| Crystal | Symmetry | System | Functional | Remark | Surface energy σ [J/m²] |
|---|---|---|---|---|---|
| TcOsGa2AlGe | C2 | (110) surface | r2SCAN | may be polar | 1.84 |
| Zn2SiO4 | I-42d | (101) surface | r2SCAN | - | 1.15 |
| Bi2WO6 (bismuth tungstate) | Pca2_1, no. 29 | (131)-oriented surface | r2SCAN | - | 0.61 |
| MgCo2O4 | Fd-3m | (211) surface, no spin | r2SCAN | may be polar | 2.39 |
| (211) K4Zn2Sn12Ge9 surface | P4_2/mmc, no. 131 | - | r2SCAN | may be polar | 0.63 |
| (110) Rh2Si surface | Fm-3m, no. 225 | - | r2SCAN | - | 1.98 |
| (20-1) SmAcBe2O5 surface | C2, no. 5 | different surface termination | r2SCAN | may be polar | 1.74 |
| (13-3) AuSi2P3 surface | Cc, no. 9 | - | r²SCAN+rVV10 | - | 0.83 |
| (111) K3TaNb2O6(BO3)2 surface | Cm, no. 8 | - | r2SCAN | may be polar | 1.15 |
| (01-11) SrGe8O2 surface | P-3m1, no. 164 | - | r2SCAN | - | 1.03 |
| (02-21) Cu2Mg5Cd3I18 surface | P321, no. 150 | - | r²SCAN+rVV10 | perhaps lowered by a distortion | 0.17 |
| (13-41) RbHg3Cd3GeAs3S12 surface | R3, no. 146 | - | r²SCAN+rVV10 | perhaps lowered by a distortion | 0.56 |